With DFT-PBEsol, we obtain for the (100) facet of orthorhombic WFeCo₂P₂ (#31) (film 5.4 angstroms in thickness) an avg. NN distance r_NN of 2.219 Å, an extent of the slab's atomic coordinates along the surface normal of 4.120 Å and a closest atom–atom distance of 2.128 Å.